formula & space group & system & theory & remark & result \\
\hline
Sb2S2Te & R-3m & - & DD-r2SCANH & - & calculated energy gap 1.05 eV \\
RuNa2Cl6 & R-3 & - & DFT-PBEsol & - & highest spin moment of any atom 1.481 μB \\
ordered Hg0.5Zn0.5Te & R3m & - & MACE-MPA-0 (machine-learned potential) & - & average volume per atom 33.3 Å^3/atom \\
GaMn2Si & P4/mmm & in the unit cell of Mn2AlSi & DFT-HSE06 & doubtful: the cells may be in different spin or electronic states, so their differences needn't come from the stated change & magnetic moment 1.49 Bohr magnetons per atom \\